Computed values

Q: What does DFT (PBEsol) give for orthorhombic Al4PAs3 (Pmm2)?
A: The G_VRH is 40.82 GPa, the E_VRH is 103.8 GPa, the isotropic Poisson ratio (VRH) is 0.272, the Vickers hardness (empirical model) is 6.164 GPa and the aggregate compressional wave velocity V_P is 6.206 km/s.

Task: estimate the MS2 result for tetragonal Sr2NiTeO6 (I4/m) (remark: not the ground state).
Answer: total magnetic moment per atom 0.20 μB per atom